formula  system  functional  Bader effective charge of oxygen in the ground state [e]  atoms-in-molecules (AIM) charge on O with the core vacancy present and its charge counted [e]
bare anatase TiO2(101)  surface O atom (bonded to 3 Ti; 1.4 Å below the surface's top heavy atom; one of 6 alike)  r2SCAN on r2SCAN+rVV10 geometries  -1.19  -0.77